Computed values

Compound, System, Method, Remark, Result
amorphous oxide with a metal composition of In:Ga:Zn = 1:3:6, "O atom (neighbours Ga at 1.85 Å (which has 4 O), Ga at 1.86 Å (4 O), Zn at 1.95 Å (4 O); 3.64 Å from the defect) at an O vacancy holding two H (charge 0; as two H on metals; the missing O was bonded to 1 Ga and 3 Zn; nearest metals Ga at 1.6 Å, Zn at 2.1 Å, Zn at 2.2 Å, Zn at 2.7 Å and Zn at 3.4 Å)", r2SCAN ΔSCF, not checked against measurements; a learned potential made the glass, O 1s core-level shift (CLS) from the mean O binding energy in the pristine film 0.37 eV
surface reaction cyclo[C(CH2CH3)CH(O)CHCHCH](ads) → cyclo[C(CHCH3)CH(O)CHCHCH](ads) + H(ads) on Rh(100), -, rev-vdW-DF2, this method missed its lab check, transition-state energy relative to the adsorbed reactant 0.45 eV
interstitial H near the interface of amorphous La2O3 on amorphous HfO2, "2.6 Å into the amorphous HfO2 from interface 1, bonded to 1 O at charge +1, bonded to 1 Hf + 2 La at charge -1", HSE06, "one site in one model; the H stays a proton, with its electrons on the stack's own atoms; a charge may be bound only by the small cell; this method missed its lab check", isotropic 177Hf hyperfine parameter at the most spin-polarized atom in charge state 0 29.1 MHz
reaction Ru(C6H6)(chd)* + O* → Ru(cyclo[CCHCHCHCHCH])(chd)* + OH* on Ru(10-11), "chd: 1,3-cyclohexadiene", rev-vdW-DF2, "this method puts whole depositions too far uphill; an adsorbate's ring lies on the surface, and has nearly left its metal", reaction energy at infinite separation of the adsorbed species -2.57 eV
Si(110) with a single hydrogen atom chemisorbed on each first-layer silicon atom, "etch step (*Si)(*SiH)SiBr2 + HBr(g) → (*Si)SiBr3 + *SiH2 (HBr breaking the Si-Si chain bond; once the site has reacted with 1 HBr), 1.25 nm² supercell", r2SCAN+rVV10, -, newly formed Si–Br bond distance in the product state 2.34 Å; newly formed Si–H bond distance in the product state 1.52 Å
tetragonal SrTiO3, "W-on-Ti substitution, charge +1, spin 1/2, about C1 symmetry, nucleus: Ti with 6 O at 1.88 to 2.02 Å, 3.92 Å from the atom with the most spin", PBEsol on HSE06 geometries, some of the distortion may be the host's own, net unpaired spin inside the atomic Voronoi polyhedron 0.086 electrons
"TaCl5* dissociation to TaCl4* + Cl* over Al-precovered, Al-terminated Al3Ta(110) (17.2 adatoms/nm²)", 1.4 nm² surface supercell, harmonic transition-state theory on RPBE//rev-vdW-DF2, "an adsorbed state may be short-lived; no saddle was found on the path; may be too fast, as any rise to the separated fragments isn't counted; the reactant is unbound in this method, so this means little", log10 of the forward rate constant in s⁻¹ at 200 °C 8.9; log10 of the forward rate constant in s⁻¹ at 300 °C 9.7; log10 of the forward rate constant in s⁻¹ at 400 °C 10.3
bare Ir(111), "band of the symmetric N-C stretch of CH3 bonded to N (4 modes per cell) at the reacting site after the step Hf(NMe2)4 → Hf(NMe2)3* + NMe2*, 1.0 nm² cell", rev-vdW-DF2, the product may have lower forms, average length of the stretching bonds 1.468 Å
O3/m-WO3(001) (clean surface), "coverage 0.92 × 10¹⁴ cm⁻², molecular state", r2SCAN+rVV10, -, "Bader charge on the adsorbate (net, positive for electron loss) -0.01 e; vacuum energy level shift on adsorption -0.34 eV"
single-atom Pd on monolayer h-BN, -, r2SCAN+rVV10, this method missed its lab check on metal adatoms, adsorption energy referenced to the isolated gas-phase atom (negative if bound) -1.292 eV
"hydroxylated α-Al2O3(0001), with 15.3 bridging OH per nm²", "band of the antisymmetric Si-O stretch of O bonded to C and Si (one mode per cell) at the reacting site after the step O-H* + SiPh(OMe)3 → O-SiPh(OMe)2* + MeOH, 1.4 nm² cell", PBEsol, not checked against measurements; the product may have lower forms, per-cell infrared absorption intensity for light polarized normal to the surface 4.8 km/mol
added nitrogen atom in amorphous W64B20N16, "in one cell, at the highest saddle of the easiest endless path, with nearby atoms B 1.47, B 1.48, W 2.13, W 2.14, W 2.31 Å away, without zero-point energy", PBEsol on rescaled r2SCAN geometries, "not checked against measurements; exchange with the host's own atoms wasn't searched, and may be easier; for H in metallic glasses such barriers are mostly above the measured ones; a learned potential made the glass", permeability activation energy E_Φ per atom referenced to N2(g) 1.13 eV; diffusion energy barrier 2.21 eV